DFT results

According to PET-OMat-S (machine-learned potential), In$_3$Ti$_2$ (space group P4/m) (remark: without LO-TO splitting) has a highest zone-center phonon frequency of 221 cm⁻¹.
According to PBEsol+DMFT, the (001) surface of NiPt$_2$ (space group I4$_1$/amd) (t$_{film}$ = 5.7 Å) has a calculated band gap of 0.0 eV.